SiO2(101) (α-cristobalite, single SiOH: 4.9 nm⁻²), C atom (in C7H11Ru; bonded to 3 H and C; one of 2 alike) of the adsorbed product of the step O-H* + Ru(EtCp)(dmpd) → O-Ru(dmpd)* + EtCpH (dmpd = 2,4-dimethylpentadienyl), areal coverage of 0.61 per square nanometer
functional: r²SCAN ΔSCF on r²SCAN+rVV10 geometries
remark: not checked against measurements; the product may have lower forms
core-level C 1s binding-energy shift (relative to C bonded to 3 H and C in gaseous Ru(EtCp)(dmpd), 1.52 Å from its heavy neighbour): 0.25 eV
initial-state part of the C 1s shift (relative to C bonded to 3 H and C in gaseous Ru(EtCp)(dmpd), 1.52 Å from its heavy neighbour): 0.84 eV
final-state (screening) part of the C 1s shift (relative to C bonded to 3 H and C in gaseous Ru(EtCp)(dmpd), 1.52 Å from its heavy neighbour): -0.59 eV